DFT results

Q: What does DFT (r2SCAN) give for the (210) surface of SnZr2 (Pnma, No. 62) (Sn termination above 2 Zr)?
A: The surface energy is 1.50 J/m2.

Task: estimate the DFT (r2SCAN) result for the (010) surface of In3Ir2TiHf2 (Amm2, No. 38) (half a plane of TiIn termination above In).
Answer: outer atoms move out from slab middle (Ti) -0.53 Å and outer atoms move out from slab middle (In) 0.07 Å